Computed values

Carbon at the nitrogen position (C_N) in wurtsalt ZnZrN2 (Wyckoff 1c, x = 2/3, y = 1/3, z = 0.19) was studied in hybrid DFT (HSE06), where its charge-state transition level (0/+) referenced to the VBM equals 0.27 eV, its charge-state transition level (0/+) under the CBM equals 2.94 eV, its charge-state transition level (-/0) referenced to the VBM equals 0.59 eV and its charge-state transition level (-/0) under the CBM equals 2.62 eV.
Within r²SCAN+rVV10, LaSn3S6 (100) (P21/m, monoclinic) (terminated by Sn over S) is found to have a surface energy γ of 0.3 J m-2.